First-principles data

Compound  Symmetry  Case  Method  Result  lab value
monoclinic Hg4Sb4O5Br6  P21/c  -  r²SCAN with independent particles and HSE06's gap  ε_∞ (IPA) 4.48; Abbe value 12.3; polarization-dependent absorption edge shift 0.16 eV; theoretical maximum solar cell efficiency for a film 500 nm thick 2.1 %; α(589 nm) 0.00 per μm  -
orthorhombic Na2ZnSe2  Ibam  -  an independent-particle absorption spectrum (r²SCAN+rVV10, shifted to HSE06's gap)  ε_∞ (IPA) 4.80; Abbe value 12.2; polarization-dependent absorption edge shift 0.09 eV; theoretical absorption onset offset E_onset − E_g 0.04 eV  -
trigonal Rb4Hg3Sn3F18  P-3  -  r²SCAN+rVV10 with independent particles and HSE06's gap  ε_∞ (IPA) 2.89; theoretical maximum solar cell efficiency for a film 500 nm thick 2.1 %; α(589 nm) 0.00 per μm  -
orthorhombic Cs2CdP2O7  Pnma  -  r²SCAN with independent particles and HSE06's gap  ε_∞ (IPA) 2.50; Abbe value 65.6; polarization-dependent absorption edge shift 0.62 eV; α(589 nm) 0.00 per μm  -
rhombohedral KICl2 (potassium dichloroiodate(I))  R-3m  gap: HSE06, wavelength: 589, thickness: 500  PBE with independent particles and HSE06's gap  ε_∞ (IPA) 3.04  -
monoclinic GaAsO4 (gallium orthoarsenate)  P21/c  -  r²SCAN+rVV10 with independent particles and HSE06's gap  ε_∞ (IPA) 3.85; Abbe value 38.6; polarization-dependent absorption edge shift 0.80 eV; α(589 nm) 0.00 per μm  -
tetragonal K2BaSnTe4  I-42m  -  r²SCAN+rVV10 with independent particles and HSE06's gap  ε_∞ (IPA) 6.52; polarization-dependent absorption edge shift 0.13 eV; theoretical maximum solar cell efficiency for a film 500 nm thick 12.9 %; α(589 nm) 0.39 per μm  -
baddeleyite-type titania  P21/c  gap: G0W0, wavelength: 315, thickness: 500  r²SCAN with independent particles and G0W0's gap  ε_∞ (IPA) 6.09  TiO2 (rutile, P42/mnm): electronic permittivity 7
orthorhombic CsZnAs  Imma  gap: HSE06, wavelength: 589, thickness: 500  r²SCAN with independent particles and HSE06's gap  ε_∞ (IPA) 6.42  -
monoclinic gallia  -  -  r²SCAN+rVV10 with independent particles and HSE06's gap  ε_∞ (IPA) 3.47; Abbe value 43.7; polarization-dependent absorption edge shift 0.67 eV; α(589 nm) 0.00 per μm  electronic permittivity 3.61
trigonal AsTeI  P-3m1  -  r²SCAN+rVV10 with independent particles and HSE06's gap  ε_∞ (IPA) 15.76; polarization-dependent absorption edge shift 0.07 eV; α(589 nm) 25.16 per μm  -
fluorite CdF2  Fm-3m  -  r²SCAN+rVV10 with independent particles and HSE06's gap  ε_∞ (IPA) 2.53; Abbe value 68.0; polarization-dependent absorption edge shift 0.00 eV; theoretical maximum solar cell efficiency for a film 500 nm thick 0.0 %; α(589 nm) 0.00 per μm  electronic permittivity 2.4 (fluorite, 80 K)